Calculations on sphalerite-type cadmium selenide with HSE yield a computed least direct gap of 1.52 eV and a computed band gap with spin-orbit coupling of 1.39 eV. Measurements on it find a band gap of 1.7 eV (sphalerite, 300 K, direct) and a band gap of 1.7 eV (zincblende, 300 K).